Simulation summary

Q: What does RPBE give for orthorhombic Ni-Pt compound Ni2Pt (001) [Amm2] (slab: large)?
A: The E_ads of H2O (RPBE) is -0.06 eV, the E_ads of NH3 (RPBE) is -0.63 eV and the DFT-RPBE adsorption energy of H2O relative to that of NH3 is 0.57 eV.